Simulation summary

- clean Si(100)-p(2×2) with buckled dimers, band of the symmetric C-H stretch of CH3 bonded to Si (3 modes per cell) at the reacting site after the step SiMe3(NMe2) → SiMe3* + NMe2*, computational cell 1.2 nm² in area: PBEsol (remark: not checked against measurements; the product may have lower forms; rough, from few k-points) infrared intensity (per cell, summed over both in-plane directions) 28 km/mol